{"formula": "Li2Co2P3O11", "sg": "Cm", "xc": "the learned potential PET-OMATPES, at its own relaxed structure and not DFT's", "equilibrium volume predicted by a machine-learned interatomic potential [Å3/atom]": 10.25, "MLIP formation energy (MLIP-relaxed structures) [eV per atom]": -2.142, "energy relative to competing phases from a machine-learning potential at its own optimized geometries [meV per atom]": 28}
{"formula": "Li3PO2F4", "sg": "I-42m", "xc": "HSE06", "formation energy from the elements [eV per atom]": -2.78}